4-layer stack of GaSe in AbbA BccB CaaC AbbA stacking, bottom-up stacking notation, uppercase anions / r2SCAN+rVV10 (remark: not checked against measurements) / energy of the top of the valence band measured from the vacuum level on the upper side, at 0.07 of the distance from Γ to K -5.514 eV / projected weight of the highest-energy valence band state on layer 1 from the bottom 13 % / projected weight of the highest-energy valence band state on layer 2 from the bottom 34 % / projected weight of the highest-energy valence band state on layer 3 from the bottom 37 % / projected weight of the highest-energy valence band state on layer 4 from the bottom 16 % / conduction band minimum at Γ relative to the top vacuum level -3.808 eV
a 5-layer stack of WSe2 in AbA BcB CaC AbA CaC stacking, sites lettered from the bottom, anions in capitals / r2SCAN+rVV10 (remark: not checked against measurements) / valence-band maximum (VBM) at Γ vs. vacuum above the slab -5.059 eV / projected weight of the highest-energy valence band state on layer 1 from the bottom 1 % / projected weight of the highest-energy valence band state on layer 2 from the bottom 12 % / projected weight of the highest-energy valence band state on layer 3 from the bottom 35 % / projected weight of the highest-energy valence band state on layer 4 from the bottom 42 % / projected weight of the highest-energy valence band state on layer 5 from the bottom 10 %
AcBbA BcCaB-stacked α-In2Se3 bilayer with the fourfold-coordinated sides facing inward, out-of-plane pressure of 1 GPa, stacking labeled bottom to top, anions in uppercase / LDA (remark: not checked against measurements; a layer's own planes slip at some shifts, so it may keep its form only by symmetry) / valence band edge E_v relative to the vacuum above the top surface -6.500 eV / CB edge position vs. top vacuum level -6.018 eV
a stack of MoS2, WS2 and WS2 (bottom to top) in AbA BaB AbA stacking, sites lettered from the bottom, anions in capitals, strained to a common lattice / HSE06 on r2SCAN+rVV10 geometries (remark: not checked against measurements) / valence-band maximum (VBM) at Γ vs. vacuum above the slab -5.647 eV / projected weight of the highest-energy valence band state on layer 1 from the bottom 13 % / projected weight of the highest-energy valence band state on layer 2 from the bottom 60 % / projected weight of the highest-energy valence band state on layer 3 from the bottom 27 % / conduction band edge at K with respect to the vacuum level above the slab -4.200 eV / wavefunction weight on layer 1 from the bottom at the conduction band edge E_c 100 %
a 5-layer stack of MoS2 in AbA BcB AbA CaC AcA stacking, sites lettered from the bottom, anions in capitals / rev-vdW-DF2 with spin-orbit coupling (remark: not checked against measurements) / valence-band maximum (VBM) at Γ vs. vacuum above the slab -5.448 eV / projected weight of the highest-energy valence band state on layer 1 from the bottom 11 % / projected weight of the highest-energy valence band state on layer 2 from the bottom 44 % / projected weight of the highest-energy valence band state on layer 3 from the bottom 34 % / projected weight of the highest-energy valence band state on layer 4 from the bottom 10 % / projected weight of the highest-energy valence band state on layer 5 from the bottom 1 %
polar AbA BcB configuration of parallel bilayer WS2, ε_xx = ε_yy = +2%, atomic planes listed from the bottom, A/B/C for anions and a/b/c for cations / LDA (remark: not checked against measurements) / valence band edge E_v relative to the vacuum above the top surface -5.391 eV / CB edge position vs. top vacuum level -4.434 eV
1L PtSe2 on 1L SnS2 in parallel orientation with AbC BcA registry, sites labeled bottom to top, uppercase for anions and lowercase for cations, strained to the same lattice parameter / rev-vdW-DF2 (remark: not checked against measurements) / valence band edge E_v relative to the vacuum above the top surface -5.833 eV / CB edge position vs. top vacuum level -5.414 eV
5-layer stack of BN in Ab Bc Ca Bc Ca stacking, bottom-up stacking notation, uppercase anions / rev-vdW-DF2 with spin-orbit coupling (remark: not checked against measurements) / valence-band maximum (VBM) at K vs. vacuum above the slab -5.763 eV / projected weight of the highest-energy valence band state on layer 1 from the bottom 100 % / projected weight of the highest-energy valence band state on layer 2 from the bottom 0.00 % / projected weight of the highest-energy valence band state on layer 3 from the bottom 0.00 % / projected weight of the highest-energy valence band state on layer 4 from the bottom 0.00 % / projected weight of the highest-energy valence band state on layer 5 from the bottom 0.00 %
4-layer stack of H-MoTe2 in AbA BaB AcA CaC stacking, bottom-up stacking notation, uppercase anions / rev-vdW-DF2 (remark: not checked against measurements) / valence band edge E_v relative to the vacuum above the top surface -5.010 eV / CB edge position vs. top vacuum level -4.204 eV
antiparallel bilayer SnSe2 with AbC AcB stacking, out-of-plane pressure of 2 GPa, stacking labeled bottom to top, anions in uppercase / rev-vdW-DF2 (remark: not checked against measurements) / valence band edge E_v relative to the vacuum above the top surface -6.041 eV / CB edge position vs. top vacuum level -5.510 eV
stack of MoSe2, MoSe2 and WSe2 (bottom to top) in AbA BaB CbC stacking, sites labeled bottom to top, uppercase for anions and lowercase for cations, strained to the same lattice parameter / rev-vdW-DF2 with spin-orbit coupling (remark: not checked against measurements) / valence-band maximum (VBM) at K vs. vacuum above the slab -5.090 eV / projected weight of the highest-energy valence band state on layer 1 from the bottom 0.00 % / projected weight of the highest-energy valence band state on layer 2 from the bottom 0.00 % / projected weight of the highest-energy valence band state on layer 3 from the bottom 100 % / conduction-band minimum (CBM) located 0.56 of the way from Γ to K, measured from the upper-surface vacuum level -4.149 eV / wavefunction weight on layer 1 from the bottom at the conduction band edge E_c 32 %
a bilayer of GaSe-type In2SSe (Se-In-In-S from the bottom) on InSe in AbbA BaaB stacking, sites lettered from the bottom, anions in capitals, strained to a common lattice / rev-vdW-DF2 (remark: not checked against measurements) / valence band edge E_v relative to the vacuum above the top surface -6.142 eV / CB edge position vs. top vacuum level -5.120 eV
3-layer stack of WSi2N4 in AbBcBbA BaAcAaB AbBcBbA stacking, bottom-up stacking notation, uppercase anions / r2SCAN+rVV10 (remark: not checked against measurements) / valence-band maximum (VBM) at Γ vs. vacuum above the slab -5.146 eV / projected weight of the highest-energy valence band state on layer 1 from the bottom 22 % / projected weight of the highest-energy valence band state on layer 2 from the bottom 56 % / projected weight of the highest-energy valence band state on layer 3 from the bottom 22 % / conduction band edge at K with respect to the vacuum level above the slab -2.961 eV / wavefunction weight on layer 1 from the bottom at the conduction band edge E_c 7 %
antiparallel bilayer HfSe2 with AbC AcB stacking, ε_xx = ε_yy = +2%, atomic planes listed from the bottom, A/B/C for anions and a/b/c for cations / r2SCAN+rVV10 (remark: not checked against measurements) / valence-band maximum (VBM) at Γ vs. vacuum above the slab -6.040 eV / projected weight of the highest-energy valence band state on layer 1 from the bottom 72 % / projected weight of the highest-energy valence band state on layer 2 from the bottom 28 % / E_CBM(M) − E_vac (top side) -4.918 eV / wavefunction weight on layer 1 from the bottom at the conduction band edge E_c 11 % / wavefunction weight on layer 2 from the bottom at the conduction band edge E_c 89 %
monolayer WS2 on a polar monolayer of CuGaP2Se6, 2×2 on 1×1 cells, the polar layer strained to fit, the polar layer's dipole away from WS2, which lies on its side without the Cu / rev-vdW-DF2 (remark: not checked against measurements) / valence band edge E_v relative to the vacuum above the top surface -5.892 eV / CB edge position vs. top vacuum level -5.014 eV
a parallel bilayer of SnS2 on HfS2 in AbC AbC stacking, sites lettered from the bottom, anions in capitals, strained to a common lattice / rev-vdW-DF2 (remark: not checked against measurements) / valence band edge E_v relative to the vacuum above the top surface -6.636 eV / CB edge position vs. top vacuum level -5.509 eV
HfSe2/In2S3 heterobilayer with polar α-In2Se3-type In2S3, HfSe2 (1×1) on the four-coordinate face of the polar monolayer (1×1), the latter strained to match and polarized toward the interface / r2SCAN+rVV10 (remark: not checked against measurements) / valence-band maximum (VBM) at Γ vs. vacuum above the slab -5.528 eV / projected weight of the highest-energy valence band state on layer 1 from the bottom 100 % / projected weight of the highest-energy valence band state on layer 2 from the bottom 0.00 % / E_CBM(M) − E_vac (top side) -4.986 eV / wavefunction weight on layer 1 from the bottom at the conduction band edge E_c 1 % / wavefunction weight on layer 2 from the bottom at the conduction band edge E_c 99 %
5-layer stack of GaS in AbbA CaaC AbbA CaaC AbbA stacking, bottom-up stacking notation, uppercase anions / r2SCAN+rVV10 (remark: not checked against measurements) / valence-band maximum (VBM) at Γ vs. vacuum above the slab -5.924 eV / projected weight of the highest-energy valence band state on layer 1 from the bottom 8 % / projected weight of the highest-energy valence band state on layer 2 from the bottom 25 % / projected weight of the highest-energy valence band state on layer 3 from the bottom 34 % / projected weight of the highest-energy valence band state on layer 4 from the bottom 25 % / projected weight of the highest-energy valence band state on layer 5 from the bottom 8 %
SnS-structured monolayer GeSe, under +1% biaxial strain, relaxed from a polar initial structure / HSE06 on r2SCAN+rVV10 geometries (remark: not checked against measurements) / valence band maximum relative to the vacuum above (at 0.76 of the way from Γ to X) -5.236 eV / conduction-band minimum (CBM) located 0.76 of the way from Γ to Y, measured from the upper-surface vacuum level -3.185 eV
1L PtSe2 on 1L HfS2 in parallel orientation with AbC BcA registry, sites labeled bottom to top, uppercase for anions and lowercase for cations, strained to the same lattice parameter / HSE06 on r2SCAN+rVV10 geometries (remark: not checked against measurements) / valence-band maximum (VBM) at Γ vs. vacuum above the slab -6.014 eV / projected weight of the highest-energy valence band state on layer 1 from the bottom 0.00 % / projected weight of the highest-energy valence band state on layer 2 from the bottom 100 % / E_CBM(M) − E_vac (top side) -4.897 eV / wavefunction weight on layer 1 from the bottom at the conduction band edge E_c 100 % / wavefunction weight on layer 2 from the bottom at the conduction band edge E_c 0.00 %
antiparallel bilayer of Bi2Se3 on InSe in AbbA BaCbA stacking, sites labeled bottom to top, uppercase for anions and lowercase for cations, strained to the same lattice parameter / HSE06 on r2SCAN+rVV10 geometries (remark: not checked against measurements) / energy of the top of the valence band measured from the vacuum level on the upper side, at 0.12 of the distance from Γ to K -6.038 eV / projected weight of the highest-energy valence band state on layer 1 from the bottom 52 % / projected weight of the highest-energy valence band state on layer 2 from the bottom 48 % / conduction band minimum at Γ relative to the top vacuum level -4.739 eV / wavefunction weight on layer 1 from the bottom at the conduction band edge E_c 7 % / wavefunction weight on layer 2 from the bottom at the conduction band edge E_c 93 %
a bilayer of WSSe (Se-W-S from the bottom) on MoSSe (S-Mo-Se from the bottom) in AbA BcB stacking, sites lettered from the bottom, anions in capitals, strained to a common lattice / rev-vdW-DF2 with spin-orbit coupling (remark: not checked against measurements) / valence-band maximum (VBM) at K vs. vacuum above the slab -5.791 eV / projected weight of the highest-energy valence band state on layer 1 from the bottom 1 % / projected weight of the highest-energy valence band state on layer 2 from the bottom 99 % / conduction-band minimum (CBM) located 0.55 of the way from Γ to K, measured from the upper-surface vacuum level -4.687 eV / wavefunction weight on layer 1 from the bottom at the conduction band edge E_c 70 % / wavefunction weight on layer 2 from the bottom at the conduction band edge E_c 30 %
a bilayer of WSSe (S-W-Se from the bottom) in AbA BaB stacking, sites lettered from the bottom, anions in capitals / HSE06 on r2SCAN+rVV10 geometries (remark: not checked against measurements) / valence-band maximum (VBM) at Γ vs. vacuum above the slab -4.683 eV / projected weight of the highest-energy valence band state on layer 1 from the bottom 83 % / projected weight of the highest-energy valence band state on layer 2 from the bottom 17 % / conduction band edge at K with respect to the vacuum level above the slab -3.260 eV / wavefunction weight on layer 1 from the bottom at the conduction band edge E_c 0.00 % / wavefunction weight on layer 2 from the bottom at the conduction band edge E_c 100 %
single-layer In2S3 with an α-In2Se3-type structure, biaxial strain of +4%, optimized from a polar starting geometry, lower metal four-coordinate and upper metal six-coordinate / r2SCAN+rVV10 (remark: not checked against measurements) / valence-band maximum (VBM) at K vs. vacuum above the slab -7.416 eV / conduction band minimum at Γ relative to the top vacuum level -6.128 eV
a bilayer of α-In2Se3-type Ga2Se3 (fourfold side down) in AbBcA BaAcB stacking, sites lettered from the bottom, anions in capitals / r2SCAN+rVV10 (remark: not checked against measurements) / valence band maximum at 0.32 of the way from Γ to M relative to the upper vacuum level -6.369 eV / projected weight of the highest-energy valence band state on layer 1 from the bottom 0.00 % / projected weight of the highest-energy valence band state on layer 2 from the bottom 100 % / E_CBM(M) − E_vac (top side) -6.078 eV / wavefunction weight on layer 1 from the bottom at the conduction band edge E_c 97 % / wavefunction weight on layer 2 from the bottom at the conduction band edge E_c 3 %
NbOI2-structured monolayer NbOBr2, optimized from a polar starting geometry / r2SCAN+rVV10 (remark: not checked against measurements) / valence band maximum relative to the vacuum above (at X) -5.976 eV / conduction band edge at Y with respect to the vacuum level above the slab -4.880 eV
a 3-layer stack of InSe in AbbA BccB AbbA stacking, sites lettered from the bottom, anions in capitals / r2SCAN+rVV10 (remark: not checked against measurements) / energy of the top of the valence band measured from the vacuum level on the upper side, at 0.15 of the distance from Γ to K -5.798 eV / projected weight of the highest-energy valence band state on layer 1 from the bottom 26 % / projected weight of the highest-energy valence band state on layer 2 from the bottom 49 % / projected weight of the highest-energy valence band state on layer 3 from the bottom 26 % / conduction band minimum at Γ relative to the top vacuum level -4.504 eV / wavefunction weight on layer 1 from the bottom at the conduction band edge E_c 29 %
two-layer heterojunction with GaS above and polar α-In2Se3 below, 2×2 on √3×√3 R30°, polar layer lattice-matched by strain and polarized away from GaS, contact on its octahedral side / r2SCAN+rVV10 (remark: not checked against measurements) / valence band maximum relative to the vacuum above (at 0.62 of the way from Γ to M in the supercell's folded zone) -6.379 eV / projected weight of the highest-energy valence band state on layer 1 from the bottom 17 % / projected weight of the highest-energy valence band state on layer 2 from the bottom 83 % / CBM at Γ of the folded supercell Brillouin zone, referenced to the top vacuum level -5.595 eV / wavefunction weight on layer 1 from the bottom at the conduction band edge E_c 95 % / wavefunction weight on layer 2 from the bottom at the conduction band edge E_c 5 %
antiparallel bilayer ZrSe2 with AbC AcB stacking, out-of-plane pressure of 4 GPa, stacking labeled bottom to top, anions in uppercase / r2SCAN+rVV10 (remark: not checked against measurements) / valence-band maximum (VBM) at Γ vs. vacuum above the slab -5.927 eV / projected weight of the highest-energy valence band state on layer 1 from the bottom 66 % / projected weight of the highest-energy valence band state on layer 2 from the bottom 34 % / E_CBM(M) − E_vac (top side) -5.127 eV / wavefunction weight on layer 1 from the bottom at the conduction band edge E_c 15 % / wavefunction weight on layer 2 from the bottom at the conduction band edge E_c 85 %
a 5-layer stack of MoSe2 in AbA BcB CaC AbA BcB stacking, sites lettered from the bottom, anions in capitals / rev-vdW-DF2 (remark: not checked against measurements) / valence band edge E_v relative to the vacuum above the top surface -5.304 eV / CB edge position vs. top vacuum level -4.440 eV
bilayer of α-In2Se3-type Ga2S3 (fourfold side down) on α-In2Se3-type Ga2S3 (fourfold side up) in AcBbA CbBaC stacking, bottom-up stacking notation, uppercase anions / r2SCAN+rVV10 (remark: not checked against measurements) / valence band maximum at 0.31 of the way from Γ to M relative to the upper vacuum level -7.157 eV / projected weight of the highest-energy valence band state on layer 1 from the bottom 50 % / projected weight of the highest-energy valence band state on layer 2 from the bottom 50 % / E_CBM(M) − E_vac (top side) -5.088 eV / wavefunction weight on layer 1 from the bottom at the conduction band edge E_c 50 % / wavefunction weight on layer 2 from the bottom at the conduction band edge E_c 50 %
MoS2/CuInP2Se6 heterostructure (monolayer on polar monolayer), 2×2-on-1×1 interface, polar layer strained to the common lattice, with both its dipole and its Cu side facing away from MoS2 / r2SCAN+rVV10 (remark: not checked against measurements) / valence band maximum relative to the vacuum above (at Γ in the supercell's folded zone) -5.968 eV / projected weight of the highest-energy valence band state on layer 1 from the bottom 100 % / projected weight of the highest-energy valence band state on layer 2 from the bottom 0.00 % / CBM at Γ of the folded supercell Brillouin zone, referenced to the top vacuum level -4.459 eV / wavefunction weight on layer 1 from the bottom at the conduction band edge E_c 98 % / wavefunction weight on layer 2 from the bottom at the conduction band edge E_c 2 %